When Ga1 Ru3 [P63/mmc] is calculated with PBEsol+DMFT, the largest long-lived d-shell local moment in the paramagnetic state is 0.299 μB, the max. instantaneous d moment is 1.586 μB and the quasiparticle mass enhancement 1/Z is 1.377. When Cr substituting for Cu in delafossite CuGaO2 [R-3m] (14.3% Cr) is calculated with PBEsol+DMFT, the largest long-lived d-shell local moment in the paramagnetic state is 4.611 μB and the max. instantaneous d moment is 4.655 μB. We ran PBEsol+DMFT on V5FeC2 [Pmn21] and found that its largest long-lived d-shell local moment in the paramagnetic state is 0.459 μB, its max. instantaneous d moment is 1.829 μB and its quasiparticle mass enhancement 1/Z is 1.340. We ran PBEsol+DMFT on Cr1 Ir3 La2 P4 [P-4m2] (remark: not the ground state) and found that its largest long-lived d-shell local moment in the paramagnetic state is 2.716 μB and its max. instantaneous d moment is 3.163 μB. We ran PBEsol+DMFT on Mo1 S8 Sn1 V1 W1 [Cm] and found that its largest long-lived d-shell local moment in the paramagnetic state is 0.938 μB, its max. instantaneous d moment is 1.933 μB and its quasiparticle mass enhancement 1/Z is 2.005. We ran PBEsol+DMFT on Co1 In2 Zr6 [P-62m] and found that its largest long-lived d-shell local moment in the paramagnetic state is 0.092 μB, its max. instantaneous d moment is 1.454 μB and its quasiparticle mass enhancement 1/Z is 1.024. We ran PBEsol+DMFT on the (001) surface plane of ferropseudobrookite (ferrous dititanate) (20.0 Å thick film) and found that its largest long-lived d-shell local moment in the paramagnetic state is 3.830 μB and its max. instantaneous d moment is 3.859 μB. We ran PBEsol+DMFT on an isolated sheet of Mo1 Re1 S4 [C2/m] (1-layer) and found that its largest long-lived d-shell local moment in the paramagnetic state is 0.077 μB, its max. instantaneous d moment is 1.731 μB and its quasiparticle mass enhancement 1/Z is 1.043. When a neutral gold-on-nickel antisite defect (Au_Ni) in Au1 Ni4 Tb1 [F-43m] (24 atoms/cell) is calculated with PBEsol+DMFT, the largest long-lived d-shell local moment in the paramagnetic state is 0.184 μB and the max. instantaneous d moment is 1.013 μB. When a (100) film of Fe3Ir (about 8 Å thick ({0001} on the underlying hexagonal axes), with Ru for the outermost Fe) is calculated with PBEsol+DMFT, the largest long-lived d-shell local moment in the paramagnetic state is 0.664 μB, the max. instantaneous d moment is 1.952 μB and the quasiparticle mass enhancement 1/Z is 1.459. We ran PBEsol+DMFT on HfTiSb [P4/nmm] and found that its largest long-lived d-shell local moment in the paramagnetic state is 0.255 μB and its max. instantaneous d moment is 1.678 μB. We ran PBEsol+DMFT on TcBr3 [Pmmn] and found that its largest long-lived d-shell local moment in the paramagnetic state is 1.082 μB and its max. instantaneous d moment is 1.800 μB. When a neutral aluminum-on-titanium antisite defect (Al_Ti) in Al2 Fe3 Ti1 [P4/mmm] (24 atoms/cell) is calculated with PBEsol+DMFT, the largest long-lived d-shell local moment in the paramagnetic state is 0.736 μB and the max. instantaneous d moment is 1.786 μB. We ran PBEsol+DMFT on a neutral Cl-on-N antisite in MnN2Cl2 [C2/m] (35-atom cell) (remark: not the ground state) and found that its largest long-lived d-shell local moment in the paramagnetic state is 4.871 μB and its max. instantaneous d moment is 4.883 μB. When Ge2 Pd1 Zr2 [P4/mbm] is calculated with PBEsol+DMFT, the largest long-lived d-shell local moment in the paramagnetic state is 0.026 μB and the max. instantaneous d moment is 0.787 μB. We ran PBEsol+DMFT on a neutral interstitial hydrogen atom (H_i) in Ni1 Pt14 V1 [P4/mmm] (32 atoms/cell) and found that its largest long-lived d-shell local moment in the paramagnetic state is 0.483 μB and its max. instantaneous d moment is 1.896 μB.